Formula & Case & Functional & Result \\
\hline
gas-phase abstraction Si(CH3)3(N(CH3)2) + CF3 → Si(CH3)3(N(CH2)(CH3)) + CHF3 & - & ωB97X-D3(BJ) & C-H distance (reacting bond in the first reactant) 1.10 Å; C-H Mayer bond order (reacting bond in the first reactant) 0.96; Hirshfeld charge on the C at the reaction site in the first reactant -0.07 e \\
transition state of the gas-phase abstraction Ni(acac)2 + NH2 → Ni(CH3C(O)CHC(CH2)O)(acac) + NH3 & quartet path; acac: acetylacetonate & ωB97X-D3(BJ) & C-H distance (breaking bond) 1.30 Å; C-H Mayer bond order (breaking bond) 0.58; N-H distance (forming bond) 1.31 Å; N-H Mayer bond order (forming bond) 0.48 \\
oxidative addition RhH(PF3)3(g) + CH4(g) → RhH2(CH3)(PF3)3(g) & - & ωB97X-D3(BJ) & C-H distance (broken bond, in the product) 2.53 Å; C-H Mayer bond order (broken bond, in the product) 0.04; Rh-C distance (new bond in the product) 2.15 Å; Rh-C Mayer bond order (new bond in the product) 0.87; Rh-H distance (new bond in the product) 1.58 Å; Rh-H Mayer bond order (new bond in the product) 0.84 \\
reactant complex of the gas-phase abstraction Ni(dmap)2 + CH3 → Ni(CH3N(CH2)CH2CH(CH3)O)(dmap) + CH4 & doublet; dmap: 1-dimethylamino-2-propoxide & ωB97X-D3(BJ) & C-H distance (bond that the reaction breaks) 1.10 Å; C-H Mayer bond order (bond that the reaction breaks) 0.95; C-H distance (bond that the reaction forms) 2.79 Å; C-H Mayer bond order (bond that the reaction forms) 0.02 \\
the reactant complex of the gas-phase abstraction Ti(CH3CH(CH3)O)4 + OH → Ti(CH3CH(CH3)O)3(CH3C(CH3)O) + H2O & doublet & ωB97X-D3(BJ) & C-H distance (bond that the reaction breaks) 1.11 Å; C-H Mayer bond order (bond that the reaction breaks) 0.92; O-H distance (bond that the reaction forms) 2.77 Å; O-H Mayer bond order (bond that the reaction forms) 0.00 \\
gas-phase abstraction Ir(cod)Cp + H → Ir(cyclo[CH2CH2CHCHCH2CHCHCH])Cp + H2 & cod: 1,5-cyclooctadiene & ωB97X-D3(BJ) & C-H distance (reacting bond in the first reactant) 1.10 Å; C-H Mayer bond order (reacting bond in the first reactant) 0.93; Hirshfeld charge on the Ir in the first reactant 0.19 e; Hirshfeld charge on the C at the reaction site in the first reactant -0.08 e \\
the reactant complex of the gas-phase abstraction Ga(C2H5)3 + F → Ga(CH3CH)(C2H5)2 + HF & doublet & ωB97X-D3(BJ) & C-H distance (bond that the reaction breaks) 1.10 Å; C-H Mayer bond order (bond that the reaction breaks) 0.94; F-H distance (bond that the reaction forms) 2.97 Å; F-H Mayer bond order (bond that the reaction forms) 0.00 \\
gas-phase abstraction reaction of Nb(CH3O)5 with OH to give Nb(CH3O)4(HCHO) and H2O & - & ωB97X-D3(BJ) & C-H distance (reacting bond in the first reactant) 1.10 Å; C-H Mayer bond order (reacting bond in the first reactant) 0.96; Hirshfeld charge on the Nb in the first reactant 1.00 e; Hirshfeld charge on the C at the reaction site in the first reactant -0.03 e \\